Computed values

a-In–Ga–Zn–O with cation ratio In:Ga:Zn = 1:4:1, O atom (bonded to 3 Ga; 3.80 Å from the defect) at an O vacancy holding two H (charge +2; as one H on metal and a hydroxyl; the missing O was bonded to 2 Ga and 1 Zn; nearest metals Ga at 1.8 Å, Ga at 1.9 Å, Zn at 2.6 Å, Ga at 2.9 Å and Ga at 3.7 Å) by LAK on r2SCAN geometries (remark: such values missed their lab check; a learned potential made the glass) => electric quadrupole coupling constant C_Q of the O-17 nucleus 5.29 MHz
amorphous In-Ga-O with In:Ga = 3:1, In atom (bonded to 6 O at 2.09 to 2.32 Å), melt-quench model no. 7, without defects by LAK on r2SCAN geometries (remark: such values missed their lab check, which had only other elements; a learned potential made the glass) => ¹¹⁵In quadrupole coupling C_Q (eQV_zz/h) -180 MHz
the gas-phase ligand exchange MoH2(O)Cl2 + SiH4 → MoH3(O)Cl + SiH3Cl by r2SCAN-D4 on a saddle from the learned potential OrbMol-v2 (remark: not checked against measurements; DFT didn't confirm this saddle) => electronic energy of the singlet transition state relative to the separated reactants 69.8 kJ mol⁻¹
a-In–Ga–Zn–O with cation ratio In:Ga:Zn = 5:1:3, O vacancy holding one H (charge 0; as H on metal; the missing O was bonded to 2 In and 2 Zn; nearest metals Zn at 2.0 Å, In at 2.1 Å, In at 2.1 Å, Zn at 3.2 Å and Zn at 3.5 Å) by HSE06 on r2SCAN geometries (remark: not checked against measurements; a learned potential made the glass; it may ionize in a larger cell; this form is never the stable one in HSE06) => rms EPR linewidth ΔB_rms (whole pattern, In, Ga and H hyperfine structure) 373.3 mT, overall ESR hyperfine broadening from In, Ga and H nuclei (standard deviation σ, single dominant nucleus excluded) 124.0 mT, unpaired-spin participation ratio relative to the cell size (about 170 atoms) 0.045
a-In–Ga–Zn–O with cation ratio In:Ga:Zn = 2:3:1, Ga atom (bonded to 6 O; 3.31 Å from the defect) at interstitial H (charge -1; as H on metal; nearest metals Ga at 1.5 Å, Ga at 2.4 Å, Ga at 2.8 Å, Ga at 3.1 Å and Ga at 3.3 Å) by LAK on r2SCAN geometries (remark: such values missed their lab check; a learned potential made the glass; usually not the lowest form at this charge; includes a lasting rearrangement of the glass) => ⁷¹Ga quadrupolar coupling constant C_Q -13.2 MHz
indium phosphide (InP), complex formed by P on the In site and a Mg atom occupying an In lattice site, charge 0, spin 1/2, about C1 symmetry, nucleus: P with 1 P at 2.27 Å and 3 In at 2.61 to 2.65 Å, 4.05 Å from the atom with the most spin by HSE06 (remark: the isotropic part lacks core polarization) => isotropic ³¹P hyperfine coupling constant 105 MHz, axial hyperfine parameter b of phosphorus-31 (with A∥ = a + 2b) 20.1 MHz
monoclinic hafnium oxide (P2₁/c), complex formed by the Cu interstitial and a La atom occupying a Hf lattice site, charge +1, spin 1/2, about C1 symmetry, nucleus: Hf with 7 O at 2.05 to 2.23 Å and 1 Cu at 2.56 Å, 2.56 Å from the atom with the most spin by HSE06 (remark: hardly checked against measurements for such a metal; the isotropic part lacks core polarization) => ¹⁷⁷Hf principal hyperfine coupling constant (smallest in magnitude) -5.06 MHz, intermediate-magnitude principal value of the ¹⁷⁷Hf hyperfine tensor -5.41 MHz, largest-magnitude principal value of the ¹⁷⁷Hf hyperfine tensor -6.08 MHz
the reaction WF6* + Si(CH3)3* → WF5* + SiF(CH3)3* on W(110) by harmonic transition-state theory on rev-vdW-DF2 (remark: this method missed its lab check on barriers; an adsorbed state has a lower form, perhaps behind a barrier; the path may rise further; a lower path, on which other bonds change too, may exist; only an estimate, as no saddle converged; further bonds break past the saddle) => common logarithm of the rate constant of the forward reaction in s⁻¹ per site, at 200 °C and unit coverages 6.1, common logarithm of the rate constant of the forward reaction in s⁻¹ per site, at 300 °C and unit coverages 7.3, common logarithm of the rate constant of the forward reaction in s⁻¹ per site, at 400 °C and unit coverages 8.2
HF₂⁻-mediated Si-Si bond rupture of Si(OH)₃-SiH₂PH₂ in aqueous solution, a cluster model of n-type (P-doped) Si, 3 extra explicit H2O, [etchant] = 1 M, associative pathway by PBE0-D3(BJ)/SMD//B3LYP-D4 (remark: this method missed its lab check) => Gibbs free energy barrier at 25 °C (largest rise from the reactants or any preceding minimum) 58.3 kJ mol⁻¹, common logarithm of the transition-state theory (TST) rate per bond per second in 1 molar etchant at 25 °C 2.6
Au on Ti's site in amorphous TiB2, mean over sites by PBEsol on r2SCAN geometries (remark: not checked against measurements; a learned potential made the glass; other atoms move most in some hops; some hops don't start from their lowest state; some hops end in hardly any well; sites were chosen for an easy hop of the host's atom) => jump barrier into an adjacent titanium vacancy 0.80 eV
a-In–Ga–Zn–O with cation ratio In:Ga:Zn = 2:1:3, O atom (bonded to 3 In and 1 Zn; to 3 In without the defect; 3.62 Å from the defect) at an O vacancy holding two H (charge +2; as one H on metal and a hydroxyl; the missing O was bonded to 2 In and 2 Zn; nearest metals In at 2.1 Å, In at 2.2 Å, Zn at 2.6 Å, Zn at 3.1 Å and Zn at 3.2 Å) by HSE06 on r2SCAN geometries (remark: such values missed their lab check; a learned potential made the glass) => electric quadrupole coupling constant C_Q of the O-17 nucleus 1.17 MHz
gas-phase dissociation GeMe2(tBu) → GeMe2 + tBu by CCSD(T)//ωB97X-D3(BJ) (remark: not checked against measurements; a structure keeps a stray imaginary mode) => bond dissociation energy at 0 K 1.81 eV